At the r2SCAN level, the (012) face of NbRhGe (Pnma) shows a surface formation energy of 2.2 J/m².
According to r2SCAN, the (10-11) face of Nb7Rh6 (R-3m) has a surface formation energy of 2.5 J/m².
At the r2SCAN level, the (111) face of Sr2Zn5Si3 (P4mm) shows a surface formation energy of 1.0 J/m².
According to r2SCAN, the (101) face of Ga16MoTe7Se32 (I4/m) has a surface formation energy of 0.3 J/m².
At the r2SCAN level, the (10-11) face of Ca2RuZn3 (R-3m) shows a surface formation energy of 0.9 J/m².
At the r2SCAN level, the (01-3) face of Al7Ti8NbN16 (P-1) shows a surface formation energy of 1.5 J/m².
At the r2SCAN level, the (100) surface of Y7BiV8O32 (I-4) (remark: perhaps lowered by a distortion) shows a surface formation energy of 1.4 J/m².
According to r2SCAN, the (001) face of α-WO3 (P4/nmm) (remark: may be polar) has a surface formation energy of 2.1 J/m².
According to r2SCAN, the (001) face of Mo4N3 (Imm2) has a surface formation energy of 2.5 J/m².
According to r2SCAN, the (12-2) face of TiNi6Zn5 (P2/m) (no spin) has a surface formation energy of 2.0 J/m².
According to r2SCAN, the (131) face of V3GaN (Cmcm) has a surface formation energy of 2.2 J/m².
According to r2SCAN, the (101) face of RuIr2 (Immm) has a surface formation energy of 2.6 J/m².
At the r2SCAN level, the (110) face of Ba2PrGaS5 (Fmmm) shows a surface formation energy of 0.6 J/m².
At the r2SCAN level, the (10-2) face of CsAsSe2 (P21/c) shows a surface formation energy of 0.2 J/m².
At the PBEsol level, the (11-22) face of AlB2-type TiB2 (P6/mmm) shows a surface formation energy of 3.7 J/m².
At the r2SCAN level, the (101) surface of L10 NiPt (P4/mmm) (no spin) shows a surface formation energy of 1.9 J/m².
According to r²SCAN+rVV10, the (20-1) face of PtGa3(NO2)4(NO3)16 (C2) (remark: perhaps lowered by a distortion) has a surface formation energy of 0.3 J/m².
At the r2SCAN level, the (10-12) face of Sc5Ir3 (P63/mcm) shows a surface formation energy of 1.2 J/m².
At the r2SCAN level, the (100) face of ScNb4C4 (I4/m) shows a surface formation energy of 2.4 J/m².
At the r2SCAN level, the (132) face of K4TeO5 (I4) (remark: may be polar) shows a surface formation energy of 0.5 J/m².
According to r2SCAN, the (11-22) face of Sr3CrN3 (P63/m) (no spin) has a surface formation energy of 0.9 J/m².
At the r2SCAN level, the (109) face of Nb5W4 (I4/mmm) shows a surface formation energy of 2.8 J/m².
At the r2SCAN level, the (110) face of Pd2AuHg (Fm-3m) shows a surface formation energy of 1.1 J/m².
At the r²SCAN+rVV10 level, the (301) face of La2Te2S (Pnma) shows a surface formation energy of 0.7 J/m².